Calculated properties

## rock-salt KCl (space group Fm-3m), (110) surface, 11.3 Å film
GGA-PBE results
surface energy σ: 0.26 J m⁻²
experiment: KCl (Fm-3m): surface energy = 0.11 J/m² (298 K)